{"compound": "dried a-SiO2 slab with a free OH coverage of 1.4 nm⁻² and strained Si exposed at the surface", "system": "surface O atom (bonded to 3 Si; 3.7 Å below the adsorbate-free surface's top heavy atom) beside intact adsorbed TaCl5, coverage 0.69 per nm²", "method": "PBEsol ΔSCF on r²SCAN+rVV10 geometries", "remark": "its lab check passed, but had no case like this; one small patch, and a learned potential made the glass; the surface is metastable, as it has a lower form; at best metastable, as a reacted form is lower; a bond of the surface opens", "core-level O 1s binding energy (from the vacuum level of the adsorbate-free surface, calibrated to one measured line) [eV]": 539.46, "core-level O 1s binding-energy shift (relative to the substrate's own line) [eV]": 1.28}
{"compound": "amorphous Al2O3 with 7.2 OH per nm²", "system": "surface O atom (bonded to H and 2 Al; donating an H bond to O; 2.6 Å below the adsorbate-free surface's top heavy atom) beside intact adsorbed SiMeCl3, coverage 0.90 per nm²", "method": "r²SCAN ΔSCF on r²SCAN+rVV10 geometries", "remark": "its lab check passed, but had no case like this; one small patch, and a learned potential made the glass; the surface is metastable, as it has a lower form; at best metastable, as a reacted form is lower; a bond of the surface opens", "core-level O 1s binding energy (from the vacuum level of the adsorbate-free surface, calibrated to one measured line) [eV]": 537.80, "core-level O 1s binding-energy shift (relative to the substrate's own line) [eV]": 1.77, "initial-state part of the O 1s shift (relative to the substrate's own line) [eV]": 1.21, "final-state (screening) part of the O 1s shift (relative to the substrate's own line) [eV]": 0.56}
{"compound": "hydroxylated monoclinic HfO2(-111) surface (2.3 terminal OH/nm², 2.3 bridging OH/nm²)", "system": "surface O atom (bonded to H and Hf, and to Sn of the adsorbate; 0.1 Å above the adsorbate-free surface's top heavy atom) beside reacted Sn(NMe2)4 (turned into C8H25N4Sn (with H from the slab, on Hf and O)), coverage 0.76 per nm²", "method": "PBEsol ΔSCF on r²SCAN+rVV10 geometries", "remark": "its lab check passed, but had no case like this; other products may be lower", "core-level O 1s binding energy (from the vacuum level of the adsorbate-free surface, calibrated to one measured line) [eV]": 537.29, "core-level O 1s binding-energy shift (relative to the substrate's own line) [eV]": 1.94}